compound	space group	system	theory	remark	mean density of states in a window of roughly ±0.4 eV centred on EF [states/eV per atom]
cubic CoCuAl2	Fm-3m, #225	Ni_Cu center, 1/8 substitution	HSE06	-	0.359
monoclinic Mg3IrZn8	Cm, #8	neutral Va_Mg center (next to 1 Ir, 3 Mg and 12 Zn), periodic cell with 36 atoms	BLYP	-	0.218
cubic Zn3CuS4	P-43m, #215	-	M11-L	doubtful: the average over energy may be far from the value at the Fermi level itself, and can even change the other way	0.548
rhombohedral VTiCN	R3m, #160	-	r2SCAN	-	0.497
monoclinic PtSbAs	P2_1/c, #14	-	PBEsol	-	0.215
tetragonal La5Ag3	P4/mmm, #123	Sr_La center (next to 8 Ag and 6 La), 1/20 substitution	HISS	-	0.971
hexagonal Ta2Nb2MoP5	P-6m2, #187	-	N12	-	0.317
Mg4Pd5Cu	P4/mmm	Pt substituting for Pd (next to 4 Cu, 4 Mg and 6 Pd), 1 in 20	r2SCAN	-	0.289